DFT results

| formula | case | theory | remark | infrared intensity per cell for polarization perpendicular to the surface [km/mol] |
|---|---|---|---|---|
| hydroxylated (101) face of α-cristobalite SiO2 with 4.9 OH nm⁻² present as single silanols | band of the bend of OH bonded to La and Si (mixed with the Si-O stretch of OH bonded to La and Si; the 3rd highest in wavenumber of 3 such; one mode per cell) at the reacting site before the step La-O-H* + Hf(NMe2)4 → La-O-Hf(NMe2)3* + HNMe2 (earlier: LaCp3 binds at O-H and loses Cp as CpH, then H2O replaces the grafted group's Cp with OH, releasing CpH (twice)), 1.6 nm² supercell | rev-vdW-DF2 | not checked against measurements; other bonds also changed, which the equation doesn't show | 0.3 |